Relaxed structures from a DFT study of interstitial Cu at the Frank partial of vacancy type in Si (Fd-3m)

They can include metastable forms and reference structures, such as a clean host or a free molecule. Learned potentials proposed many of the starting structures, and made any amorphous part.

The defect in the dipole's cell (CuSi616, charge +1), relaxed in r2SCAN:
617
Lattice="21.269 -20.057 -2.2998 19.0102 20.057 1.6686 0 0 15.3992" pbc="T T T"
Si 31.867 -7.055 -0.558
Si 34.044 -6.054 -0.59
Si 34.059 -3.66 -0.617
Si 29.597 -3.151 -0.612
Si 36.29 -2.791 -0.623
Si 23 -13.382 -0.361
Si 23.03 -11.03 -0.366
Si 29.717 -10.595 -0.447
Si 25.258 -10.157 -0.394
Si 25.291 -7.798 -0.394
Si 20.737 -7.297 -0.357
Si 27.482 -6.794 -0.432
Si 20.729 -4.99 -0.351
Si 27.513 -4.415 -0.42
Si 22.932 -4.212 -0.36
Si 18.593 -1.136 -0.364
Si 18.442 -17.279 -0.34
Si 20.715 -16.523 -0.347
Si 20.744 -14.173 -0.342
Si 16.185 -13.327 -0.304
Si 16.197 -10.963 -0.296
Si 18.481 -10.343 -0.33
Si 18.497 -8.024 -0.336
Si 14.02 -6.883 -0.295
Si 14.036 -4.549 -0.329
Si 16.342 -4.171 -0.343
Si 22.749 -1.932 -0.289
Si 11.762 -9.716 -0.198
Si 11.73 -7.327 -0.165
Si 24.856 -1.1 -0.227
Si 7.361 -6.053 -0.087
Si 24.811 1.166 -0.108
Si 7.395 -3.634 -0.044
Si 9.664 -2.886 -0.048
Si 2.824 -0.38 0.042
Si 27.089 1.387 0
Si 7.314 0.44 0.129
Si 9.549 -0.348 0.241
Si 30.766 0.31 1.071
Si 33 -0.453 1.191
Si 30.745 -3.897 1.318
Si 32.929 -2.885 1.309
Si 13.178 -1.369 1.277
Si 39.709 -0.38 1.303
Si 37.463 0.393 1.279
Si 30.623 2.856 1.307
Si 30.727 -6.326 1.369
Si 15.456 -1.139 1.435
Si 32.893 3.655 1.377
Si 32.915 6.075 1.405
Si 26.372 -13.254 1.537
Si 26.399 -10.877 1.525
Si 28.58 -9.878 1.485
Si 28.618 -7.489 1.479
Si 24.126 -7.135 1.539
Si 26.318 -3.859 1.53
Si 15.429 1.126 1.532
Si 28.551 7.36 1.464
Si 28.523 9.748 1.51
Si 21.865 -17.287 1.575
Si 24.123 -16.487 1.568
Si 17.32 -14.126 1.612
Si 24.144 -14.124 1.56
Si 19.598 -13.423 1.588
Si 19.624 -11.084 1.59
Si 21.879 -10.314 1.564
Si 15.108 -10.1 1.637
Si 21.898 -7.981 1.563
Si 15.106 -7.754 1.625
Si 17.396 -7.245 1.592
Si 17.417 -4.946 1.582
Si 24.124 -4.806 1.555
Si 19.636 -4.227 1.578
Si 12.967 -3.657 1.594
Si 19.606 -1.921 1.57
Si 21.749 -1.147 1.634
Si 17.536 1.949 1.609
Si 26.264 6.924 1.61
Si 21.8 10.362 1.65
Si 24.081 10.983 1.614
Si 24.097 13.345 1.623
Si 12.833 -10.649 1.71
Si 26.033 -1.572 1.712
Si 21.687 1.152 1.686
Si 17.354 4.228 1.681
Si 23.934 4.195 1.666
Si 12.773 4.421 1.74
Si 26.236 4.59 1.654
Si 19.553 5.008 1.673
Si 19.545 7.314 1.677
Si 14.991 7.807 1.715
Si 21.782 8.044 1.656
Si 15.025 10.166 1.715
Si 17.252 11.043 1.686
Si 17.284 13.395 1.682
Si 19.539 14.188 1.662
Si 19.569 16.538 1.668
Si 21.841 17.293 1.66
Si 8.415 -6.996 1.821
Si 10.66 -6.37 1.785
Si 10.663 -3.951 1.835
Si 23.826 1.928 1.796
Si 12.802 6.799 1.754
Si 10.568 10.597 1.767
Si 3.981 -3.55 1.909
Si 6.251 -2.801 1.898
Cu 28.286 2.43 1.865
Si 3.997 2.802 1.943
Si 10.692 3.146 1.933
Si 6.232 3.662 1.935
Si 6.242 6.057 1.909
Si 8.42 7.057 1.877
Si 6.198 -0.388 2.029
Si 3.962 0.408 1.979
Si 27.701 0.079 2.08
Si 10.567 0.681 2.223
Si 29.75 -0.702 2.96
Si 12.605 -0.12 3.144
Si 34.093 0.393 3.145
Si 34.06 -3.661 3.24
Si 29.604 -3.163 3.242
Si 36.291 -2.792 3.228
Si 36.33 -0.398 3.194
Si 31.867 -7.055 3.294
Si 34.045 -6.054 3.263
Si 34.033 2.807 3.279
Si 36.303 3.567 3.259
Si 31.865 7.017 3.348
Si 29.717 -10.594 3.403
Si 27.482 -6.793 3.416
Si 27.513 -4.414 3.433
Si 16.451 -1.902 3.38
Si 29.608 3.988 3.36
Si 29.613 6.41 3.365
Si 18.442 -17.279 3.51
Si 20.715 -16.523 3.502
Si 20.744 -14.173 3.508
Si 23 -13.382 3.488
Si 16.186 -13.325 3.545
Si 23.03 -11.03 3.484
Si 18.482 -10.342 3.52
Si 25.259 -10.157 3.455
Si 18.497 -8.023 3.513
Si 25.291 -7.797 3.456
Si 20.737 -7.298 3.493
Si 20.729 -4.991 3.499
Si 14.036 -4.55 3.52
Si 16.341 -4.172 3.506
Si 22.931 -4.214 3.491
Si 18.593 -1.137 3.486
Si 18.539 1.163 3.538
Si 14.221 1.583 3.452
Si 25.17 7.779 3.544
Si 25.172 10.123 3.532
Si 27.446 10.672 3.456
Si 16.199 -10.962 3.554
Si 14.019 -6.884 3.555
Si 22.749 -1.935 3.564
Si 24.855 -1.106 3.646
Si 20.68 1.938 3.603
Si 27.271 3.733 3.644
Si 13.972 3.868 3.64
Si 20.645 4.243 3.594
Si 16.16 4.82 3.616
Si 22.859 4.971 3.591
Si 16.158 7.147 3.632
Si 22.882 7.268 3.578
Si 18.383 7.997 3.607
Si 18.404 10.329 3.606
Si 13.885 10.884 3.646
Si 20.656 11.101 3.58
Si 13.914 13.261 3.634
Si 20.685 13.44 3.582
Si 16.14 14.135 3.61
Si 22.961 14.143 3.557
Si 16.164 16.498 3.602
Si 18.42 17.3 3.595
Si 11.76 -9.717 3.654
Si 11.729 -7.328 3.685
Si 24.83 1.159 3.731
Si 11.667 7.493 3.692
Si 11.705 9.883 3.686
Si 7.361 -6.053 3.763
Si 7.395 -3.635 3.805
Si 9.664 -2.886 3.802
Si 9.561 6.325 3.801
Si 2.824 -0.38 3.892
Si 0.577 0.393 3.868
Si 27.107 1.392 3.933
Si 7.367 2.876 3.863
Si 9.548 3.894 3.851
Si 7.314 0.44 3.979
Si 9.549 -0.348 4.091
Si 30.748 0.345 4.937
Si 32.982 -0.437 5.045
Si 13.178 -1.369 5.127
Si 37.464 0.394 5.13
Si 30.727 -6.326 5.222
Si 30.745 -3.897 5.176
Si 32.923 -2.874 5.16
Si 39.71 -0.38 5.154
Si 30.622 2.883 5.218
Si 32.888 3.65 5.215
Si 28.579 -9.877 5.334
Si 28.617 -7.487 5.329
Si 15.457 -1.139 5.285
Si 32.921 6.071 5.255
Si 28.551 7.351 5.331
Si 21.865 -17.286 5.424
Si 24.122 -16.487 5.418
Si 24.144 -14.124 5.41
Si 19.598 -13.422 5.437
Si 26.372 -13.254 5.387
Si 19.625 -11.083 5.439
Si 26.399 -10.877 5.375
Si 21.879 -10.314 5.414
Si 21.899 -7.981 5.413
Si 17.397 -7.244 5.441
Si 24.126 -7.135 5.389
Si 17.418 -4.946 5.432
Si 24.125 -4.807 5.406
Si 19.636 -4.228 5.427
Si 26.315 -3.856 5.381
Si 12.967 -3.657 5.444
Si 19.604 -1.922 5.42
Si 15.429 1.126 5.382
Si 28.522 9.741 5.362
Si 17.321 -14.125 5.462
Si 15.11 -10.097 5.487
Si 15.107 -7.753 5.475
Si 21.746 -1.15 5.486
Si 21.697 1.15 5.534
Si 17.536 1.949 5.459
Si 17.355 4.228 5.531
Si 23.916 4.188 5.524
Si 19.553 5.008 5.523
Si 26.26 6.924 5.469
Si 19.545 7.314 5.527
Si 21.782 8.044 5.508
Si 21.8 10.362 5.5
Si 17.252 11.043 5.536
Si 24.081 10.983 5.465
Si 24.097 13.345 5.473
Si 17.284 13.395 5.532
Si 19.539 14.188 5.512
Si 19.569 16.538 5.518
Si 21.841 17.293 5.51
Si 12.837 -10.648 5.559
Si 10.66 -6.37 5.635
Si 26.074 -1.567 5.569
Si 23.84 1.917 5.643
Si 12.773 4.421 5.59
Si 26.207 4.596 5.569
Si 12.802 6.799 5.604
Si 14.991 7.807 5.565
Si 15.025 10.166 5.565
Si 10.568 10.598 5.618
Si 8.416 -6.997 5.671
Si 10.663 -3.951 5.685
Si 6.251 -2.801 5.748
Si 8.42 7.057 5.728
Si 3.981 -3.55 5.759
Si 3.962 0.409 5.829
Si 3.997 2.802 5.793
Si 10.692 3.146 5.783
Si 6.232 3.662 5.785
Si 6.242 6.057 5.759
Si 6.198 -0.388 5.878
Si 27.698 0.126 5.901
Si 10.567 0.68 6.072
Si 29.732 -0.681 6.808
Si 36.327 -0.397 7.043
Si 12.605 -0.12 6.994
Si 34.091 0.4 6.995
Si 31.867 -7.055 7.146
Si 34.043 -6.051 7.112
Si 34.057 -3.656 7.089
Si 29.596 -3.147 7.09
Si 36.289 -2.791 7.078
Si 34.032 2.814 7.123
Si 36.303 3.568 7.109
Si 16.452 -1.902 7.23
Si 29.624 3.971 7.177
Si 29.627 6.392 7.227
Si 31.87 7.019 7.196
Si 23 -13.382 7.338
Si 23.03 -11.03 7.334
Si 29.716 -10.594 7.253
Si 25.259 -10.157 7.305
Si 25.291 -7.797 7.306
Si 20.737 -7.298 7.343
Si 27.482 -6.792 7.267
Si 20.729 -4.992 7.349
Si 27.512 -4.414 7.282
Si 22.93 -4.215 7.341
Si 18.594 -1.137 7.336
Si 14.222 1.583 7.302
Si 27.446 10.671 7.307
Si 18.443 -17.278 7.359
Si 20.715 -16.523 7.352
Si 20.744 -14.172 7.358
Si 16.188 -13.323 7.395
Si 16.201 -10.961 7.403
Si 18.483 -10.342 7.37
Si 18.498 -8.023 7.363
Si 14.02 -6.883 7.405
Si 14.036 -4.549 7.37
Si 16.342 -4.172 7.356
Si 22.753 -1.936 7.413
Si 18.543 1.162 7.386
Si 27.325 3.672 7.448
Si 20.64 4.242 7.447
Si 22.883 7.265 7.429
Si 25.17 7.782 7.401
Si 25.172 10.125 7.384
Si 20.656 11.101 7.43
Si 20.685 13.44 7.432
Si 22.961 14.144 7.406
Si 18.42 17.3 7.446
Si 11.761 -9.717 7.502
Si 11.73 -7.328 7.534
Si 24.861 -1.111 7.488
Si 20.685 1.936 7.45
Si 13.972 3.868 7.49
Si 16.159 4.82 7.466
Si 22.853 4.967 7.45
Si 16.158 7.147 7.482
Si 11.667 7.493 7.542
Si 18.383 7.997 7.457
Si 11.705 9.883 7.537
Si 18.404 10.329 7.456
Si 13.885 10.884 7.496
Si 13.915 13.26 7.486
Si 16.14 14.135 7.46
Si 16.164 16.498 7.453
Si 7.361 -6.053 7.612
Si 24.834 1.154 7.589
Si 7.395 -3.634 7.655
Si 9.664 -2.886 7.651
Si 2.824 -0.38 7.742
Si 0.578 0.394 7.718
Si 7.367 2.876 7.713
Si 9.548 3.894 7.701
Si 9.56 6.325 7.651
Si 7.314 0.44 7.829
Si 27.11 1.384 7.757
Si 9.549 -0.348 7.94
Si 30.744 0.359 8.784
Si 32.976 -0.432 8.893
Si 30.741 -3.891 9.021
Si 32.92 -2.869 9.009
Si 13.178 -1.369 8.976
Si 39.71 -0.379 9.003
Si 37.463 0.395 8.979
Si 30.725 -6.321 9.07
Si 15.456 -1.139 9.134
Si 30.624 2.9 9.058
Si 32.891 3.653 9.064
Si 32.924 6.072 9.104
Si 26.371 -13.253 9.237
Si 26.399 -10.877 9.225
Si 28.579 -9.877 9.184
Si 28.617 -7.486 9.179
Si 24.125 -7.136 9.239
Si 26.313 -3.858 9.232
Si 15.431 1.126 9.231
Si 28.554 7.352 9.177
Si 28.524 9.74 9.212
Si 21.863 -17.286 9.275
Si 24.121 -16.487 9.268
Si 17.322 -14.125 9.311
Si 24.143 -14.124 9.26
Si 19.599 -13.422 9.287
Si 19.625 -11.083 9.289
Si 21.879 -10.314 9.264
Si 15.111 -10.097 9.336
Si 21.898 -7.982 9.263
Si 15.108 -7.752 9.324
Si 17.398 -7.243 9.291
Si 17.418 -4.946 9.282
Si 24.124 -4.809 9.255
Si 19.636 -4.227 9.277
Si 12.967 -3.657 9.293
Si 19.607 -1.922 9.27
Si 21.75 -1.149 9.334
Si 17.538 1.949 9.307
Si 26.266 6.908 9.314
Si 21.799 10.362 9.349
Si 24.08 10.985 9.315
Si 24.096 13.346 9.323
Si 12.838 -10.648 9.408
Si 26.069 -1.571 9.418
Si 21.695 1.151 9.386
Si 17.352 4.227 9.382
Si 23.941 4.188 9.366
Si 12.773 4.421 9.439
Si 26.244 4.574 9.359
Si 19.549 5.008 9.374
Si 19.545 7.314 9.377
Si 14.991 7.806 9.415
Si 21.782 8.044 9.356
Si 15.025 10.166 9.416
Si 17.252 11.043 9.386
Si 17.285 13.395 9.382
Si 19.539 14.188 9.361
Si 19.569 16.538 9.368
Si 21.841 17.293 9.36
Si 8.416 -6.997 9.52
Si 10.66 -6.37 9.484
Si 10.664 -3.951 9.534
Si 23.835 1.919 9.492
Si 12.802 6.799 9.454
Si 10.568 10.598 9.468
Si 3.981 -3.55 9.609
Si 6.251 -2.801 9.597
Si 3.996 2.802 9.643
Si 10.692 3.147 9.633
Si 6.231 3.663 9.634
Si 6.242 6.057 9.609
Si 8.42 7.058 9.577
Si 6.199 -0.388 9.728
Si 27.687 0.129 9.732
Si 3.962 0.409 9.678
Si 10.568 0.681 9.922
Si 29.723 -0.677 10.647
Si 12.606 -0.119 10.844
Si 34.091 0.401 10.841
Si 34.056 -3.655 10.936
Si 29.595 -3.143 10.938
Si 36.289 -2.79 10.927
Si 36.327 -0.397 10.891
Si 31.866 -7.054 10.993
Si 34.043 -6.05 10.961
Si 34.036 2.815 10.97
Si 36.305 3.568 10.959
Si 29.623 3.974 11.018
Si 31.87 7.02 11.044
Si 29.716 -10.594 11.103
Si 27.482 -6.792 11.117
Si 27.513 -4.413 11.131
Si 16.451 -1.902 11.08
Si 29.627 6.393 11.074
Si 18.439 -17.279 11.211
Si 20.713 -16.523 11.204
Si 20.743 -14.173 11.208
Si 22.999 -13.382 11.188
Si 16.188 -13.323 11.244
Si 23.03 -11.03 11.184
Si 18.483 -10.342 11.219
Si 25.258 -10.157 11.156
Si 18.498 -8.023 11.213
Si 25.291 -7.797 11.156
Si 20.737 -7.298 11.193
Si 20.729 -4.992 11.199
Si 14.036 -4.549 11.22
Si 16.342 -4.171 11.206
Si 22.929 -4.215 11.19
Si 18.593 -1.137 11.184
Si 18.54 1.163 11.237
Si 14.222 1.583 11.151
Si 25.172 7.78 11.24
Si 25.173 10.123 11.23
Si 27.446 10.672 11.154
Si 16.201 -10.961 11.253
Si 14.02 -6.883 11.255
Si 22.753 -1.936 11.264
Si 24.86 -1.111 11.337
Si 20.681 1.938 11.299
Si 27.322 3.674 11.277
Si 13.971 3.868 11.34
Si 20.644 4.243 11.293
Si 16.159 4.82 11.317
Si 22.858 4.968 11.284
Si 16.158 7.146 11.332
Si 22.884 7.265 11.277
Si 18.383 7.997 11.307
Si 18.404 10.329 11.306
Si 13.884 10.885 11.346
Si 20.656 11.101 11.28
Si 13.914 13.261 11.334
Si 20.685 13.44 11.282
Si 16.14 14.136 11.31
Si 22.961 14.144 11.257
Si 16.163 16.499 11.303
Si 18.42 17.3 11.295
Si 11.762 -9.716 11.351
Si 11.73 -7.328 11.384
Si 24.834 1.154 11.436
Si 11.667 7.493 11.392
Si 11.706 9.882 11.387
Si 7.361 -6.052 11.462
Si 7.395 -3.634 11.505
Si 9.664 -2.886 11.501
Si 9.56 6.325 11.501
Si 2.824 -0.38 11.591
Si 0.578 0.394 11.567
Si 27.111 1.386 11.592
Si 7.367 2.877 11.562
Si 9.548 3.894 11.551
Si 7.314 0.44 11.679
Si 9.549 -0.348 11.79
Si 30.744 0.354 12.624
Si 32.977 -0.434 12.738
Si 13.179 -1.368 12.826
Si 37.464 0.394 12.827
Si 30.726 -6.322 12.919
Si 30.742 -3.892 12.867
Si 32.921 -2.871 12.857
Si 39.71 -0.379 12.852
Si 30.628 2.895 12.889
Si 32.892 3.653 12.91
Si 28.579 -9.877 13.034
Si 28.618 -7.487 13.029
Si 15.457 -1.139 12.984
Si 32.924 6.072 12.951
Si 28.553 7.355 13.02
Si 21.865 -17.286 13.125
Si 24.123 -16.487 13.118
Si 24.144 -14.124 13.11
Si 19.597 -13.423 13.138
Si 26.372 -13.254 13.086
Si 19.624 -11.084 13.139
Si 26.399 -10.877 13.075
Si 21.879 -10.315 13.114
Si 21.898 -7.982 13.113
Si 17.397 -7.244 13.141
Si 24.126 -7.136 13.089
Si 17.418 -4.946 13.132
Si 24.124 -4.808 13.104
Si 19.636 -4.227 13.127
Si 26.314 -3.858 13.081
Si 12.967 -3.656 13.143
Si 19.603 -1.921 13.119
Si 15.429 1.127 13.082
Si 28.523 9.743 13.06
Si 17.319 -14.126 13.161
Si 15.111 -10.097 13.186
Si 15.107 -7.752 13.174
Si 21.744 -1.147 13.181
Si 21.692 1.152 13.235
Si 17.536 1.949 13.157
Si 17.355 4.228 13.231
Si 23.93 4.194 13.21
Si 26.228 4.588 13.176
Si 19.554 5.008 13.222
Si 26.263 6.919 13.159
Si 19.545 7.314 13.227
Si 21.782 8.043 13.204
Si 21.8 10.362 13.199
Si 17.252 11.043 13.236
Si 24.081 10.984 13.163
Si 24.097 13.345 13.173
Si 17.285 13.395 13.232
Si 19.539 14.188 13.211
Si 19.569 16.538 13.217
Si 21.841 17.293 13.209
Si 12.837 -10.647 13.258
Si 10.66 -6.37 13.334
Si 26.076 -1.568 13.263
Si 23.832 1.924 13.334
Si 12.773 4.421 13.289
Si 12.802 6.798 13.304
Si 14.991 7.806 13.264
Si 15.025 10.166 13.264
Si 10.568 10.599 13.317
Si 8.415 -6.995 13.37
Si 10.664 -3.951 13.384
Si 6.251 -2.801 13.447
Si 8.42 7.058 13.427
Si 3.981 -3.55 13.459
Si 3.962 0.409 13.528
Si 3.997 2.802 13.493
Si 10.692 3.146 13.483
Si 6.232 3.662 13.484
Si 6.242 6.057 13.459
Si 6.198 -0.388 13.578
Si 27.708 0.124 13.562
Si 10.567 0.68 13.772
Si 29.733 -0.688 14.493
Si 36.329 -0.397 14.74
Si 12.605 -0.12 14.694
Si 34.092 0.396 14.688
Si 34.024 2.81 14.822
Si 36.298 3.567 14.814
Si 29.624 3.978 14.837
Si 16.451 -1.902 14.93
Si 29.626 6.4 14.918
Si 31.871 7.021 14.891
Si 14.221 1.583 15.002
Si 27.446 10.674 15.003
Si 18.539 1.163 15.087
Si 20.68 1.938 15.149
Si 27.309 3.701 15.101
Si 20.645 4.244 15.144
Si 22.861 4.97 15.137
Si 22.883 7.267 15.127
Si 25.17 7.78 15.089
Si 25.172 10.124 15.08
Si 20.656 11.101 15.129
Si 20.685 13.439 15.131
Si 22.961 14.143 15.106
Si 18.42 17.3 15.145
Si 13.972 3.868 15.19
Si 16.16 4.82 15.166
Si 16.158 7.147 15.181
Si 11.667 7.493 15.241
Si 18.383 7.997 15.156
Si 11.706 9.882 15.235
Si 18.404 10.329 15.156
Si 13.885 10.884 15.195
Si 13.915 13.26 15.182
Si 16.14 14.135 15.159
Si 16.164 16.499 15.151
Si 0.577 0.394 15.417
Si 7.367 2.876 15.412
Si 9.548 3.893 15.401
Si 9.561 6.325 15.35
